DFT results

We ran BEEF-vdW on a Ga-for-Co substitution in a sheet of CoPtSe₄ (cobalt platinum selenide) (1 out of 6) and found that its density of electronic states g(E) within roughly 0.4 eV on either side of the Fermi level is 0.798 states/eV per atom.